First-principles data

With r2SCAN+rVV10, we obtain for P_ad on free-standing ML 2H-MoTe2 (remark: such values missed their lab check) an E(0/−) - E_VBM of 1.07 eV, an E_CBM - E(0/−) of 0.10 eV and an ε(0/-1) − E_vac of -4.00 eV.
Calculations on a Zn atom (bonded to 4 O; 2.48 Å from the defect) at an O vacancy (charge +2; the missing O was bonded to 1 Ga and 2 Zn; nearest metals Zn at 2.2 Å, Ga at 2.3 Å, Zn at 2.5 Å, Zn at 3.1 Å and Ga at 3.7 Å) in InGaZnO4 (amorphous, low density, 5.53 g/cm³) with LAK on r2SCAN geometries (remark: such values missed their lab check; a learned potential made the glass) yield a C_Q(⁶⁷Zn) of -23.9 MHz.
Calculations on CH3CH(CH3)N* → CH3C(CH3)N* + H* on Cu(111) with r2SCAN+rVV10//rev-vdW-DF2 (remark: not checked against measurements) yield an energy of reaction with all species adsorbed separately of -0.13 eV.
With RPBE on r2SCAN geometries, we obtain for vacancy-mediated silver diffusion in tantalum nitride (TaN) (#187) (on N's site, paired with a vacancy of N) (remark: not checked against measurements; an upper bound; activation energies built on it missed their lab check) an activation energy for migration within the (001) plane of 3.52 eV, an upper bound on the migration barrier for three-dimensional diffusion of 4.21 eV and an energy of the highest solute–vacancy exchange transition state above the lowest-energy solute–vacancy pair of 1.23 eV.
With a collision-limit estimate on ωB97M(2)//PBE0-D3(BJ), we obtain for the gas-phase reaction ZnMe(NMe2) → ZnMe + NMe2 (remark: not checked against measurements) a maximum possible log10 k∞ at 200 °C, k∞ in s⁻¹ of -14.7, a maximum possible log10 k∞ at 300 °C, k∞ in s⁻¹ of -8.9 and a maximum possible log10 k∞ at 400 °C, k∞ in s⁻¹ of -4.8.
Calculations on the reaction [C4H10O3P]* + Ru(tmm)(CO)3 → [C4H10O3P]Ru(tmm)(CO)2* + CO (Ru(tmm)(CO)3 = tricarbonyl(trimethylenemethane)ruthenium) at a full inhibitor layer of butylphosphonic acid (bound by BuPO3H2 + OH* → PC4H10O3* + H2O; 3.4 per nm²), less one molecule per cell, on amorphous SiO2 with 4.1 OH per 100 Å² of surface (1.45 nm² cell, gas at 10 Pa) with transition-state theory on ωB97M-V//r2SCAN+rVV10 (remark: not checked against measurements; an unconfirmed saddle; one patch of a glass that a learned potential made; the slab has a lower form; with estimated vibrations) yield an activation energy for reaction out of the adsorbed state from the Arrhenius equation at 250 °C of 1.58 eV, a log10 of the forward rate constant from the adsorbed state (s⁻¹) at 250 °C of -3.3, a log10 of the rate constant of the reverse reaction in s⁻¹ at 250 °C of 7.0 and a log10 of the probability of reaction per gas-surface collision at 250 °C of -14.1.
With optB88-vdW//rev-vdW-DF2, we obtain for Ru(cymene)(chd) adsorbed on Ru(10-15) (chd: 1,3-cyclohexadiene, cymene: p-cymene) (remark: the same calculation in rev-vdW-DF2 missed its lab check) an adsorption energy E_ads (negative = bound) of -5.51 eV and a formation energy E_f with respect to solid ruthenium and gaseous CH4 and H2 of 10.32 eV.
Calculations on the reaction Ru(CO)5(g) → Ru(s) + 5/2 C(s) + 5/2 CO2(g) with r2SCAN+rVV10//rev-vdW-DF2 (remark: this method missed its lab check, putting depositions too far uphill) yield a ΔE_elec of reaction of -3.01 eV, a Gibbs reaction energy at 200 °C, all gases at 1 bar each of -3.42 eV, a Gibbs reaction energy at 300 °C, all gases at 1 bar each of -3.51 eV and a Gibbs reaction energy at 400 °C, all gases at 1 bar each of -3.60 eV.